Calculated properties

Crystal & Space group & Functional & Result \\
\hline
IBrCl2 & P-1 & r²SCAN+rVV10 shifted to the HSE06 gap & refractive index n (λ → ∞) 2.29; high-frequency dielectric constant 5.26; n at 589 nm 2.48; zero-frequency electronic birefringence Δn(0) 0.923; Δn(589 nm) 1.155; direct absorption edge (α = 1 μm⁻¹) 2.84 eV \\
trigonal Ca$_3$TeS$_2$ & P$\bar{3}$m1 & r²SCAN+rVV10 & electron effective mass m* 0.41 m0 \\
monoclinic Sr$_4$Bi$_2$O$_9$ & P2$_1$/c & DFT-r2SCAN & single-crystal elastic constant C44 56.4 GPa; single-crystal elastic constant C55 46.1 GPa; single-crystal elastic constant C66 56.9 GPa; single-crystal elastic constant C15 11.7 GPa; single-crystal elastic constant C25 -4.3 GPa; single-crystal elastic constant C35 -2.1 GPa \\
CrCo & Cm & DFT-r2SCAN & Fermi-level density of states 1.11 per eV per atom \\
tetragonal La$_2$NiRh$_4$P$_3$ & P$\bar{4}$m2 & DFT-r2SCAN & bulk modulus 161 GPa \\
Ca3Ag3Al & C2/m & DFT-r2SCAN & plasma frequency ω$_p$ 3.30 eV; r.m.s. Fermi speed 4.13 ×10⁵ m/s; ρλ 20.6 ×10⁻¹⁶ Ω m²; smallest intraband plasma frequency 2.34 eV; largest intraband plasma frequency 3.87 eV; resistivity scaling figure of merit ρλ for the best axis 15.4 ×10⁻¹⁶ Ω m² \\
orthorhombic SrNi$_5$P$_3$ & Cmcm & DFT-r2SCAN & Fermi-level density of states 0.49 per eV per atom \\
monoclinic Ba$_3$B$_2$Se$_6$ & C2/m & r²SCAN+rVV10 & enthalpy of formation -1.38 eV per atom \\
CsPr2Ag3Te5 & Cmcm & r²SCAN+rVV10 & density-of-states mass of conduction electrons 0.61 m0; N$_c$ at 300 K 1.2e+19 per cm³; energy difference between the first and second conduction bands 0.00 eV; valence-band hole effective mass 0.40 m0; valence band DOS mass 0.49 m0; valence-band effective DOS at 300 K 8.6e+18 per cm³ \\
tetragonal TaNbPt$_{14}$ & P4/mmm & DFT-r2SCAN & unscreened free-electron (Drude) plasma energy 4.66 eV; unscreened plasma energy (minimum over polarisation directions) 3.56 eV; −ε′/ε″ (633 nm) 0.33; opaque-surface solar absorptance α$_{sol}$ 32 %; daylight transmission at 10 nm thickness 13 %; width of the hyperbolic region 0.00 eV \\
orthorhombic AgMgO$_2$ & Cmmm & DFT-HSE06 & theoretical direct gap E$_g$^dir 0.50 eV; theoretical fundamental gap including spin–orbit effects 0.42 eV; theoretical direct gap E$_g$,dir with spin-orbit coupling included 0.50 eV \\
C16H13ClO3 & P-1 & DFT-HSE06 & theoretical direct gap E$_g$^dir 3.40 eV; theoretical fundamental gap including spin–orbit effects 3.30 eV \\
triclinic C$_{18}$H$_{33}$N$_3$O$_5$ & P1 & r²SCAN + SOC & spin-orbit-induced spin splitting in the valence band 0.00 meV; spin splitting of the conduction band 0.00 meV \\
cubic SrPd$_4$Ge$_{12}$ & Im$\bar{3}$ & DFT-r2SCAN & position of the reflectivity dip 630 nm; reflectivity at the dip 57 % \\
orthorhombic TlCuPuS$_3$ & Cmcm & DFT-r2SCAN & density-of-states mass of conduction electrons 5.8 m0; N$_c$ at 300 K 3.5e+20 per cm³; energy difference from the first conduction band to the next with the same spin 0.00 eV; energy of the opposite-spin conduction band minimum above the CBM 1.25 eV; valence-band hole effective mass 2.9 m0; valence band DOS mass 3.5 m0 \\
LaMoO4F & P21/c & DFT-r2SCAN & single-crystal elastic constant C46 3.4 GPa \\